VPd4Zn in P4/mmm, no. 123 / r2SCAN / net magnetic moment μ: 0.0 Bohr magnetons per atom
Tl4PuO5 in I4/m, no. 87 / r2SCAN / net magnetic moment μ: 0.0 Bohr magnetons per atom
Ta3Ru4Zn in Pmmm, no. 47 / r2SCAN / net magnetic moment μ: 0.0 Bohr magnetons per atom
Fe3(O2)4(PO4)2 in C2/m, no. 12 / r2SCAN+U / net magnetic moment μ: 0.0 Bohr magnetons per atom
CrCoP in Pnma, no. 62 / r2SCAN / net magnetic moment μ: 0.5 Bohr magnetons per atom
Tl2PaTe3 in C2/m / r2SCAN+rVV10 / net magnetic moment μ: 0.0 Bohr magnetons per atom
Mo2Fe21B6 in Fm-3m, no. 225 / r2SCAN / net magnetic moment μ: 1.6 Bohr magnetons per atom
Gd3GaN in Pm-3m, no. 221 / r2SCAN / net magnetic moment μ: 4.4 Bohr magnetons per atom
CrAm3N5 in I4/mcm, no. 140 / r2SCAN / net magnetic moment μ: 2.0 Bohr magnetons per atom
VS in P-6m2, no. 187 / r2SCAN / net magnetic moment μ: 0.0 Bohr magnetons per atom
CaNiRuAs2 in I-4m2, no. 119 / r2SCAN / net magnetic moment μ: 0.1 Bohr magnetons per atom
V3MoS6 in P6322 / r2SCAN / net magnetic moment μ: 0.0 Bohr magnetons per atom
AlCrF6 in Fm-3m, no. 225 / r2SCAN+U / net magnetic moment μ: 0.0 Bohr magnetons per atom
Zr2Ta3Fe in R-3m, no. 166 / r2SCAN / net magnetic moment μ: 0.0 Bohr magnetons per atom
Yb3Ni13B2 in P6/mmm, no. 191 / r2SCAN / net magnetic moment μ: 0.2 Bohr magnetons per atom
La3VO6 in Cmc2_1, no. 36 / r2SCAN+U / net magnetic moment μ: 0.2 Bohr magnetons per atom